DFT results

| Crystal | Case | Theory | Remark | Initial-state contribution to the O 1s binding energy shift from the average over O atoms in the defect-free film [eV] | O 1s BE shift (initial state only, same atom, defective minus pristine) [eV] |
|---|---|---|---|---|---|
| a-InGaZnO$_4$ (low density, 4.75 g/cc) | O atom (bonded to 1 In, 1 Ga and 2 Zn; 3.17 Å from the defect) at interstitial H (charge +1; as a hydroxyl; nearest metals Zn at 2.4 Å, Zn at 2.4 Å, Ga at 2.7 Å, In at 2.9 Å and Zn at 3.4 Å) | r2SCAN | not checked against measurements; a learned potential made the glass; without the cell's charged background, about 0.2 eV higher per unit of positive charge; with the core hole its sign may differ | 0.36 | 0.16 |
| amorphous 1:2:1 indium-gallium-zinc oxide | O atom (bonded to 3 Ga; 3.89 Å from the defect) at interstitial H (charge +1; as a hydroxyl; nearest metals Zn at 2.4 Å, Zn at 2.5 Å, Zn at 2.7 Å, Ga at 3.1 Å and Ga at 3.1 Å) | r2SCAN | not checked against measurements; a learned potential made the glass; without the cell's charged background, about 0.2 eV higher per unit of positive charge; with the core hole its sign may differ | 0.82 | 0.14 |
| amorphous 3:1:2 indium-gallium-zinc oxide | O atom (bonded to 1 In, 1 Ga and 1 Zn; 3.92 Å from the defect) at an O vacancy holding one H (charge -1; as H on metal; the missing O was bonded to 3 In; nearest metals In at 1.5 Å, In at 2.2 Å, Ga at 2.5 Å, In at 2.7 Å and In at 3.5 Å) | r2SCAN | not checked against measurements; a learned potential made the glass; it may ionize in a larger cell; metals trap two of the electrons, and in HSE06 such forms are almost never as stable as charge +1; includes a lasting rearrangement of the glass; without the cell's charged background, about 0.2 eV higher per unit of positive charge; with the core hole its sign may differ | 0.00 | -0.08 |
| amorphous In-Ga-Zn oxide (In:Ga:Zn = 5:1:3) | O atom (bonded to 1 Ga and 2 Zn; 3.17 Å from the defect) at an O vacancy (charge 0; the missing O was bonded to 1 Ga and 2 Zn; nearest metals Ga at 1.6 Å, Zn at 1.7 Å, Zn at 1.8 Å, In at 3.0 Å and Ga at 3.4 Å) | r2SCAN | not checked against measurements; a learned potential made the glass; with the core hole its sign may differ | -0.04 | -0.03 |
| amorphous In-Ga oxide (In:Ga = 3:1) | O atom (neighbours Ga at 1.98 Å (which has 4 O), In at 2.13 Å (5 O), In at 2.24 Å (6 O), In at 2.25 Å (6 O); 2.62 Å from the defect) at an O vacancy holding two H (charge 0; as two H on metals; the missing O was bonded to 2 In and 2 Ga; nearest metals Ga at 2.1 Å, In at 2.1 Å, Ga at 2.2 Å, In at 2.5 Å and Ga at 3.3 Å) | r2SCAN | not checked against measurements; a learned potential made the glass; with the core hole its sign may differ | 0.30 | 0.29 |
| amorphous In-Ga-Zn oxide (In:Ga:Zn = 4:2:3) | O atom (bonded to 2 In, 1 Ga and 1 Zn; 3.97 Å from the defect) at interstitial H (charge -1; as a hydroxyl; nearest metals Zn at 2.7 Å, Ga at 2.7 Å, Zn at 2.7 Å, In at 2.8 Å and In at 3.0 Å) | r2SCAN | not checked against measurements; a learned potential made the glass; metals trap two of the electrons, and in HSE06 such forms are almost never as stable as charge +1; includes a lasting rearrangement of the glass; without the cell's charged background, about 0.2 eV higher per unit of positive charge; with the core hole its sign may differ | 0.49 | -0.02 |
| amorphous ternary oxide containing gallium and zinc in a mole ratio of 5 to 1 | O atom (bonded to 3 Ga; 2.98 Å from the defect) at an O vacancy holding two H (charge +2; as one H on metal and a hydroxyl; the missing O was bonded to 2 Ga and 2 Zn; nearest metals Ga at 1.8 Å, Zn at 2.2 Å, Ga at 2.3 Å, Zn at 2.5 Å and Ga at 3.2 Å) | r2SCAN | not checked against measurements; a learned potential made the glass; without the cell's charged background, about 0.2 eV higher per unit of positive charge; with the core hole its sign may differ | 0.07 | 0.29 |